{"formula": "HfAgZn", "sg": "I4mm", "xc": "PBEsol", "volume per atom [Å³ per atom]": 17.0}
{"formula": "Y2PdAuAl4", "sg": "Amm2", "xc": "PET-MAD-S 1.6 (machine-learned potential)", "volume per atom [Å³ per atom]": 19.1}
{"formula": "Si2Te3S", "sg": "P1, no. 1", "xc": "HSE06+D3(BJ)", "volume per atom [Å³ per atom]": 29.8}
{"formula": "CdZn2SSe2", "sg": "Cm, no. 8", "xc": "vdW-DF-C09", "volume per atom [Å³ per atom]": 23.7}